Simulation summary

Formula; Space group; Case; Method; Remark; Result
low-cristobalite SiO2(101) (single-silanol coverage: 4.9 nm⁻²); -; band of the symmetric C-H stretch of CH3 bonded to Si (2 modes per cell) at the reacting site after the step O-H* + SiMe3(NC4H8) → O-SiMe2(NC4H8)* + CH4, lateral cell size 1.6 nm²; rev-vdW-DF2; "such values missed their lab check in r2SCAN+rVV10; the product may have lower forms"; harmonic wavenumber (intensity-weighted mean) 2937 cm-1
AlOs; Pm-3m; self-supporting film (orientation (110), thickness 0.85 nm), 4 atomic layers thick, [001] transport at 300 K, states projected onto atom-centered spheres; r2SCAN meta-GGA; -; "share of the ballistic conductance (layer 1 from the top, Al/Os) 25.5 %; share of the ballistic conductance (layer 2 from the top, Al/Os) 24.5 %"
the gas-phase dissociative ionization e⁻ + MnCp(CO)(N2) → MnCp(N2) + CO⁺ + 2 e⁻; -; -; PBE0-D3(BJ)//ωB97X-D3(BJ); "not checked against measurements; a ground state's spin is unsure"; thermochemical threshold energy at 0 K 15.02 eV
amorphous phase of In-Ga-Zn-O with 4:1:1 cation stoichiometry; -; "In atom (bonded to 5 O; 3.34 Å from the defect) at interstitial H (charge -1; as a hydroxyl; nearest metals In at 2.5 Å, In at 2.7 Å, In at 2.8 Å, In at 3.2 Å and In at 3.3 Å)"; LAK on r2SCAN geometries; "such values missed their lab check, which had only other elements; a learned potential made the glass; metals trap two of the electrons, and in HSE06 such forms are almost never as stable as charge +1; includes a lasting rearrangement of the glass"; quadrupole coupling C_Q of ¹¹⁵In 373 MHz
4H-silicon carbide; -; C–C complex (C_Si–C_i), 4H host, nearly Cs-symmetric S = 1/2 center at the silicon k site, net charge +1; r2SCAN on HSE06 geometries; -; "net spin on all the C atoms 0.81 electrons; net spin on all the Si atoms 0.19 electrons"
bixbyite yttrium oxide; -; substitutional Al on the Y site (Al_Y), charge +1, spin 1/2, on the Y site with 6 O at a mean 2.28 Å, about C1 symmetry, nucleus: O with 1 Al at 1.87 Å and 3 Y at 2.39 to 2.57 Å, 2.77 Å from the atom with the most spin; HSE06 hybrid DFT; -; "isotropic ¹⁷O hyperfine coupling a -9.94 MHz; axial ¹⁷O hyperfine coupling b (A∥ = a + 2b) -14.2 MHz; quadrupole coupling eQVzz/h of ¹⁷O -2.40 MHz; field-gradient asymmetry η 0.56; net spin on the atom (in its Voronoi cell) 0.083 electrons; net s spin on the atom (in its PAW sphere) 0.002 electrons"
aqueous protolytic equilibrium [Cr(NO3)(H2O)5]²⁺ ⇄ [Cr(NO3)(OH)(H2O)4]⁺ + H⁺; -; ligand, in any protonation state: nitrate; PBE0-D3(BJ)/SMD//B3LYP-D4 with 12 explicit outer waters; "the same calculation in ωB97M-V/SMD missed its lab check; the method's mean absolute error on like measurements is 2.2 log units"; pKa at 25 °C -0.3
amorphous InGaZnO4 with 6.9 OH per nm²; -; "reaction O-H* + InMe2(dmp) → O-InMe(dmp)* + CH4 (first ligand exchange; dmp = 3-dimethylaminopropyl), 1.16 nm² cell"; rev-vdW-DF2//r2SCAN+rVV10; "not checked against measurements; one patch of a glass that a learned potential made"; "reaction energy (from the separated reactants to the separated products) -1.92 eV; reaction energy (from the separated reactants to the adsorbed products, before desorption) -2.17 eV; desorption energy of the gaseous product 0.25 eV"
bare Rh(111); -; C atom (bonded to H, 2 C and Ru, and to Rh of the surface) of intact adsorbed Ru(EtCp)2, coverage 1.01 per nm²; RPBE ΔSCF on r2SCAN+rVV10 geometries; "not checked against measurements; partly dissociated, with a bond stretched by over 18%"; core-level C 1s binding-energy shift (relative to C bonded to H, 2 C and Ru in gaseous Ru(EtCp)2, 1.43, 1.43 and 2.18 Å from its heavy neighbours, after adding the adsorbate-free surface's work function) -0.63 eV
wurtzite AlN; P63mc; Ge on Al's site next to interstitial N, charge +1, spin 1/2, about Cs symmetry, nucleus: N with 1 Ge at 1.84 Å and 3 Al at 1.89 to 1.94 Å, 2.82 Å from the atom with the most spin, mean of 2 alike; PBEsol on HSE06 geometries; -; "isotropic ¹⁴N hyperfine coupling a 2.84 MHz; axial ¹⁴N hyperfine coupling b (A∥ = a + 2b) 0.97 MHz; quadrupole coupling eQVzz/h of ¹⁴N 1.89 MHz; net spin on the atom (in its Voronoi cell) 0.017 electrons"
a-CaMgSi2O6; -; reaction Si-O + NH3 → Si-NH2 + H-O of one molecule with one Si-O bond, single reaction site chosen for low E_product, 1.65 Å bond, first shell of attacked Si: 4 O, of leaving O: 1 Si and 2 Mg, θ at O = 113° and 125° relative to the bond; r2SCAN+rVV10; "barely checked against measurements; a learned potential made the glass; probably about 0.2 eV too low, to judge by coupled cluster on molecules; the search is unsure in glasses with a metal"; transition-state energy (relative to the free gas and the empty glass) 2.10 eV
alpha-alumina; R-3c; substitutional Cr on the Al site (Cr_Al), charge -2, spin 5/2, about C3 symmetry, nucleus: Al with 6 O at 1.78 to 2.02 Å, 3.01 Å from the atom with the most spin, mean of 3 alike; DD-PBE0 on HSE06 geometries; the isotropic part lacks core polarization; "isotropic ²⁷Al hyperfine coupling a 0.77 MHz; axial ²⁷Al hyperfine coupling b (A∥ = a + 2b) 0.68 MHz"
SiF4 on IrSi(011) (axes b < a < c), Si termination, precovered with 10.2 F per nm²; -; simulation cell of 1.57 nm² in the surface plane; rev-vdW-DF2; "this method missed its lab check on clean surfaces; the surface itself rearranges; the layer rearranges into a lower form than its reference; the layer has a lower arrangement that the search missed; the search may have missed a lower arrangement of the layer; may include a further rebuilding of the surface"; "adsorption energy (negative if bound) -0.19 eV; change in adsorption energy from the clean surface (positive if weaker) 0.05 eV"
HCO adsorbed on the Ir(211) surface precovered with 12.8 × 10^14 F atoms/cm²; -; simulation cell of 1.09 nm² in the surface plane; optB88-vdW//rev-vdW-DF2; "the same calculation in rev-vdW-DF2 missed its lab check on clean surfaces; the layer rearranges into a higher form than its reference, and a lower one may exist"; "formation energy (against CH4(g), H2O(g) and H2(g)) 1.80 eV; change in adsorption energy from the clean surface (positive if weaker) 1.19 eV"
Ga-Zn-O in the amorphous phase (Ga:Zn at. ratio 1:2); -; "Ga atom (neighbours O at 1.83, 1.87, 1.89 and 1.93 Å; nearest metal Zn at 2.76 Å), non-defective cell, melt-quench realization 7"; r2SCAN ΔSCF; "not checked against measurements; a learned potential made the glass"; core-level Ga 2p binding-energy shift (relative to its element's mean in the defect-free film) 0.39 eV
c-boron arsenide; -; Co hopping between interstitial positions, path: the lowest for long-range travel, charge 0; DD-r2SCAN; not checked against measurements; "migration barrier 1.40 eV; migration volume (positive if pressure raises the barrier) 4.0 Å³; slope of the migration barrier with tensile biaxial strain in the (001) plane (minimum over orientations) -68 meV/%; slope of the migration barrier with tensile biaxial strain in the (001) plane (maximum over orientations) -50 meV/%; slope of the migration barrier with tensile strain under uniaxial stress along [110] (minimum over orientations) -59 meV/%; slope of the migration barrier with tensile strain under uniaxial stress along [110] (maximum over orientations) 9 meV/%"
h-boron nitride; P6_3/mmc; substitutional Mg on the B site (Mg_B), at the measured lattice, charge 0, spin 1/2, about C1 symmetry, nucleus: B with 3 N at 1.41 to 1.47 Å, 3.97 Å from the atom with the most spin; PBEsol on HSE06 geometries; -; "isotropic ¹¹B hyperfine coupling a 3.94 MHz; axial ¹¹B hyperfine coupling b (A∥ = a + 2b) 2.88 MHz; quadrupole coupling eQVzz/h of ¹¹B 3.36 MHz; net spin on the atom (in its Voronoi cell) 0.010 electrons"
bixbyite indium oxide; -; substitutional Co on the In site (Co_In), charge -1, spin 3/2, on the In site with 6 O at a mean 2.19 Å, about C2 symmetry, nucleus: In with 6 O at 2.15 to 2.21 Å, 3.33 Å from the atom with the most spin, mean of 2 alike; DD-PBE0 on HSE06 geometries; -; "quadrupole coupling eQVzz/h of ¹¹⁵In 149 MHz; net spin on the atom (in its Voronoi cell) 0.000 electrons"
gas-phase abstraction reaction of ReF6 with CH3 to give ReF5 and CH3F; -; -; transition-state theory with Eckart tunneling on ωB97M-V//ωB97X-D3(BJ); "not checked against measurements; strong spin-orbit coupling is left out"; "log10 of the reaction probability per collision (100 °C, high-pressure limit) -4.1; log10 of the reaction probability per collision (200 °C, high-pressure limit) -3.9; log10 of the reaction probability per collision (300 °C, high-pressure limit) -3.7; log10 of the reaction probability per collision (400 °C, high-pressure limit) -3.5"
gas-phase ligand-exchange reaction RuCl4 + Si2H6 → RuHCl3 + SiH3SiH2Cl; -; -; transition-state theory with Eckart tunneling on r2SCAN-D4//ωB97X-D3(BJ) (ωB97X-V for some structures); "not checked against measurements; a ground state's spin is unsure; a lower saddle may exist"; "log10 of the rate constant in cm³ molecule⁻¹ s⁻¹ (100 °C, high-pressure limit) -21.6; log10 of the rate constant in cm³ molecule⁻¹ s⁻¹ (200 °C, high-pressure limit) -20.0; log10 of the rate constant in cm³ molecule⁻¹ s⁻¹ (300 °C, high-pressure limit) -18.9; log10 of the rate constant in cm³ molecule⁻¹ s⁻¹ (400 °C, high-pressure limit) -18.1"
perovskite BaTiO3 with 2 Nd substituting for Ba and 1 Ba vacancy per 8 formula units; -; most stable configuration found, fully relaxed, P4mm symmetry, pseudocubic a ≤ b ≤ c; PBEsol on r2SCAN+rVV10 geometries; this method missed its lab check; "optical permittivity along a 6.44; optical permittivity along b 6.44; optical permittivity along c 5.86"
Ni(CO)4 on the Ni-terminated (100) surface of δ-Ni2Si (axes b < a < c) bearing 4.8 I atoms per nm²; -; simulation cell of 1.05 nm² in the surface plane; optB88-vdW//rev-vdW-DF2; "the same calculation in rev-vdW-DF2 missed its lab check on clean surfaces; the layer rearranges into a higher form than its reference, and a lower one may exist; it may split as it lands; an adsorbed state may be short-lived"; change in adsorption energy from the clean surface (positive if weaker) 0.18 eV
monoclinic hafnium oxide; P2_1/c; Ni at an interstitial site (Ni_i), total magnetic moment 0 μB for q = 0 and 1 μB for q = -1; HISS; "a lower electronic state was found; one charge is never the lowest (negative U); such values missed their lab check"; "relaxation energy (charge 0, from the geometry of charge -1) 1.30 eV; Huang Rhys factor (charge 0, from the geometry of charge -1) 32; effective phonon energy (charge 0, along the 0/-1 configuration coordinate) 35 meV; effective phonon energy (charge -1, along the 0/-1 configuration coordinate) 32 meV"
t-tellurium; -; Co at an interstitial site (Co_i); HSE06 hybrid DFT; this charge state isn't settled; distance from the Co atom to its nearest neighbour, Te (charge +1) 2.62 Å
diamond (carbon); -; Mg–vacancy complex (Mg_C–V_C), total magnetic moment 3 μB for q = -1 and 2 μB for q = -2; DD-r2SCAN; "the spin is unsure; such values missed their lab check"; "emission width at 0 K (electron capture at charge -1) 0.22 eV; emission width at 0 K (hole capture at charge -2) 0.23 eV"
cubic diamond (Fd-3m) with 3.12% substitution of C by As (dopant density 5.5×10²¹ cm⁻³); -; neutral dopants in a periodic supercell, undoped r2SCAN lattice parameters, without SOC; TASK on r2SCAN geometries; the same calculation in HSE06 missed its lab check; "optical effective mass (undoped host with as many electrons in rigid bands) 0.436 m_e; unscreened plasma energy (undoped host with as many electrons in rigid bands) 4.19 eV"
Si–Si oxidation in Si(OH)3–SiF3 (Si cluster model) by CH3COOOH(aq); -; stepwise oxidation mechanism, 3 additional explicit waters, etchant concentration 1 mol/L; PBE0-D3(BJ)/SMD//B3LYP-D4; this method missed its lab check; "Gibbs energy barrier at 25 °C (largest rise from the reactants or any minimum reached first) 20.9 kJ/mol; log10 of the Eyring rate per bond in s⁻¹ (25 °C, 1 mol/L of etchant) 9.1"
amorphous phase of In-Ga-Zn-O with 5:1:6 cation stoichiometry; -; "Ga atom (bonded to 5 O; 3.13 Å from the defect) at interstitial H (charge -1; as H on metal; nearest metals In at 1.8 Å, In at 1.9 Å, In at 2.8 Å, Ga at 3.1 Å and In at 3.5 Å)"; r2SCAN meta-GGA; "such values missed their lab check; a learned potential made the glass; usually not the lowest form at this charge; includes a lasting rearrangement of the glass"; "quadrupole coupling C_Q of ⁷¹Ga -8.9 MHz; field-gradient asymmetry η 0.74"
HfZrO4; Pc; Ta on Hf's site next to Y on Hf's site, polar orthorhombic phase, Hf and Zr in alternate (001) planes, charge +1, spin 1/2, about C1 symmetry, nucleus: Y with 7 O at 2.15 to 2.42 Å, part of the defect, 4.64 Å from the atom with the most spin; DD-PBE0 on HSE06 geometries; "a lower, rearranged state exists; the isotropic part lacks core polarization"; "isotropic ⁸⁹Y hyperfine coupling a -2.83 MHz; axial ⁸⁹Y hyperfine coupling b (A∥ = a + 2b) -1.66 MHz"
tin diffusion along the (11-21)[1-100] symmetric tilt grain boundary in hexagonal close-packed ruthenium; -; -; r2SCAN meta-GGA; this method missed its lab check; segregation energy from its most stable site in bulk Ru (negative if bound) -0.53 eV
the aqueous cleavage of the Si-Si bond of Si(SiH3)F2-SiH3 (a cluster model of silicon) by HF2⁻; -; no further explicit waters, etchant at 1 mol/L, associative path; ωB97M-V/C-PCM//B3LYP-D4; "this method missed its lab check; no saddle was found, so a constrained structure stands in for it; in ωB97M-V/SMD it lies below a neighboring minimum, so is no barrier from that side; with so few waters the separated reactants lie too high, so the etchant seems too reactive"; Gibbs energy of the first transition state relative to the separated reactants (Si-F forms, 25 °C) 20.5 kJ/mol
clean Ge(100)-p(2×2) with buckled dimers; -; "C atom (in C6H18N3Sn; bonded to 3 H and N; one of 6 alike) of reacted Sn(NMe2)4 (split into C6H18N3Sn (on Ge) and C2H6N (on Ge)), surface concentration Γ = 0.78 nm⁻²"; r2SCAN+rVV10; other products may be lower; "shortest bond length C-H 1.09 Å; longest bond length C-H 1.10 Å; bond length C-N 1.48 Å; height above the adsorbate-free surface's top heavy atom 2.2 Å"